formula, space group, system, functional, remark, result
Sc2Te, -, "(100) film, about 8 Å thick", TM, -, work function 3.61 eV
CoH6LiNa2, No. 164, "(11-20)-oriented surface, 7.5 Å thin film", r2SCAN+rVV10, -, ionization energy 4.56 eV
Mg2IrAl3, P63/mmc, "(10-10) surface, 9.1 Å film", r2SCAN, -, surface energy 1.00 J/m²
GeRh2Zn, No. 225, -, PBEsol, -, density of states within about 0.4 eV of the Fermi level 0.490 states/eV per atom
D019 Fe3Ga, No. 194, "(10-10)-oriented surface, 8.8 Å thin film", HSE06, doubtful, work function 4.48 eV
Ti4Ir2Co, R-3m, "(10-11) surface, 10.9 Å film", MACE-MPA-0 (machine-learned potential), -, surface energy 2.07 J/m²
Ag2Ba4N, -, "(010)-cut slab, thickness ≈ 12 Å, indices referred to the ordered cell, Sr substituted for the outermost Ba", PBEsol, -, mean distance to the nearest neighbour 2.678 Å; height between the outermost atoms 10.86 Å; distance from a replaced site to the nearest atom of the rest of the film 2.320 Å
AuMg4Pd3, No. 166, "neutral palladium antisite on the gold site, calculated in a cell of 32 atoms", GAM, -, density of states within about 0.4 eV of the Fermi level 0.369 states/eV per atom
Nb2Te, P4/nmm, "neutral H interstitial, 24-atom cell, Te-rich", HSE06+D3(BJ), doubtful: it includes the strain energy of another functional's geometry, formation energy -0.48 eV
theta-NTa, No. 187, "(11-20)-oriented surface, 4.4 Å thin film", SevenNet-0 (machine-learned potential), -, surface energy 2.12 J/m²
Cu3GaLa2, No. 69, "neutral lanthanum antisite on the gallium site, calculated in a cell of 36 atoms", HSE06, -, density of states within about 0.4 eV of the Fermi level 0.682 states/eV per atom
Al2InN4Sc, No. 156, "(11-20)-oriented surface, 8.3 Å thin film", LDA, -, ionization energy 5.06 eV
Cu4Pd5, No. 139, "(101)-oriented surface, 10.1 Å thin film", HSE06, doubtful: it includes the strain energy of another functional's geometry, surface energy 1.53 J/m²
WRh3, I4/mmm, "(100) surface, 7.6 Å film", PBEsol, -, surface energy 3.07 J/m²
C2NbTa, No. 129, -, MACE-MPA-0 (machine-learned potential), -, elastic constant C44 162.4 GPa; Poisson's ratio (Hill average) 0.266; longitudinal speed of sound in a polycrystal 7.519 km/s; transverse speed of sound in a polycrystal 4.246 km/s; elastic Debye temperature 626.3 K
Cd4MgHgZn2Te8, Imm2, -, HLE16, -, electron effective mass 0.14 electron masses
CoLaP2Pd, -, "(110)-cut slab, film thickness ca. 8 Å, Miller indices {100} in the underlying tetragonal lattice, Ru substitution at the outermost Co positions", PBEsol, -, density of states within about 0.2 eV of the Fermi level 0.687 states/eV per atom
Ag4Ba2Ge3Sn, No. 38, -, optB88-vdW, -, density of states within about 0.4 eV of the Fermi level 0.383 states/eV per atom
Al8Fe4U, No. 12, "cadmium incorporated on the aluminum sublattice (12-fold site), on 1 of 16 sublattice sites", r2SCAN, -, density of states within about 0.4 eV of the Fermi level 0.607 states/eV per atom; spin polarisation near the Fermi level -13.94 %; net spin moment of the cell 19.25 μB; largest spin moment on one atom 2.108 μB
AlSe2Y3, No. 71, -, HSE06, doubtful: it includes the strain energy of another functional's geometry, formation energy -1.49 eV per atom
Lu2Sc4Al2N, I4/mmm, -, r2SCAN, -, density of states within about 0.4 eV of the Fermi level 0.816 states/eV per atom; shear modulus (Hill average) 53.97 GPa; Young's modulus (Hill average) 132.1 GPa; energy of mixing from Sc6Al2N and Lu6Al2N in the Fm-3m structure 5.151 meV/atom; Poisson's ratio (Hill average) 0.224; longitudinal speed of sound in a polycrystal 5.283 km/s
La2Cu2Ga, P4/mbm, "(101) surface, 7.0 Å film", r2SCAN+D4, -, density of states within about 0.2 eV of the Fermi level 0.706 states/eV per atom
KNbO3, Pm, "Ir substituting for Nb, 1 in 6", GAM, -, net spin moment of the cell 1.999 μB; largest spin moment on one atom 1.001 μB
Co6Ti7, No. 166, "(10-11)-oriented surface, 4.2 Å thin film", PBEsol+SOC, -, "density of states within about 0.2 eV of the Fermi level 1.376 states/eV per atom; largest spin moment on one atom 0.805 μB; largest orbital moment on one atom, in size 0.065 μB"